First-principles data

formula & symmetry & system & method & result \\
\hline
ordered GaP$_{0.25}$As$_{0.75}$ & Amm2 & at the lattice parameters of In$_{4}$PAs$_{3}$ & PBEsol & min. optical phonon freq. at Γ (imag. as negative) 67.75 1/cm \\
ScRuFe$_{2}$O$_{6}$ & R3 & +2.25% shear, axes [0001] and [11-20] & PBEsol & ⟨d$_{NN}$⟩ 1.946 angstrom; smallest first-neighbour distance of oxygen 1.893 angstrom; maximum distance from O to its first-shell neighbors 2.214 angstrom \\
KBSi$_{2}$O$_{6}$ & P2$_{1}$2$_{1}$2$_{1}$ & pressurized to 3 GPa & r²SCAN & CBM effective mass 0.52 mₑ \\
IrRu7Ge2Si6 & Pm & - & PBE & E$_{form}$ -0.49 eV per atom \\